[MACE-MPA-0 (machine-learned potential)] tetragonal Cu4BN2Cl (P4/mmm): elastic constant C44 = 6.79 GPa
[DFT (LDA)] cubic TiN (Fm-3m), on the lattice of ZrN: density of states within about 0.2 eV of the Fermi level = 0.556 states/eV per atom, mean Fermi velocity = 5.682 10⁵ m/s
[DFT-PBE] tetragonal ordered InP0.6As0.4 (I-4m2): bulk modulus = 53 GPa
[optB88-vdW] YAlN2 (P3m1): elastic constant C13 = 104.7 GPa, elastic constant C33 = 206.5 GPa, elastic constant C44 = 27.71 GPa, Poisson's ratio (Hill average) = 0.359, longitudinal speed of sound in a polycrystal = 6.663 km/s, transverse speed of sound in a polycrystal = 3.122 km/s